First-principles data

[r2SCAN shifted to the HSE06 gap] AgSO4 (silver(II) sulfate) in Pnma: calculated offset of the absorption onset above the band gap = 0.04 eV, direct absorption edge (α = 10 μm⁻¹) = 1.96 eV, α_direct at λ = 589 nm = 51 per μm, ideal PCE at 0.5 μm absorber thickness (direct transitions only) = 26.0 %